a-InGaZnO₄ at a low density of 4.75 g/cm³, O atom (bonded to 1 Ga and 3 Zn at 1.91 to 2.12 Å), no defects, quench #1
functional: HSE06 on r2SCAN geometries
remark: such values missed their lab check; a learned potential made the glass
C_Q(¹⁷O): -2.45 MHz